DFT results

Crystal & Case & Method & Remark & Transition level above valence band of amorphous HfO2 (-1/-2) [eV] \\
\hline
interstitial O near the interface of amorphous HfO2 on amorphous Al2O3 & 4.4 Å into the amorphous HfO2 from interface 2, bonded to 1 Hf + 2 O at charge +2, bonded to 3 Hf at charge -2 & TASK & one site in one model; one charge is only metastable; the glass itself may hold the carrier; not converged with the cell's size; the same calculation in HSE06 missed its lab check & -0.01 \\